Calculated properties

| Compound | Symmetry | Method | Interband ε2 averaged over 800–2500 nm |
|---|---|---|---|
| AgPt2Rh | R-3m | DFT-r2SCAN | 69 |